DFT results

NaCu3ZrTe2S2 (space group Cmm2, orthorhombic) | DFT (r2SCAN) | bulk modulus B0 41 GPa
ordered Mg0.5Zn0.5S0.75Te0.25 (space group Cm, monoclinic), (010) face, 6.0 Å film | DFT-PBEsol | electron affinity (EA) 3.41 eV